Calculated properties

compound & space group & theory & energy of mixing from AgAlSe2 and AgGaSe2 in the P-4m2 structure [meV/atom] \\
\hline
Ag$_{3}$Al$_{2}$GaSe$_{6}$ & C2, #5 & r2SCAN0 & 0.806 \\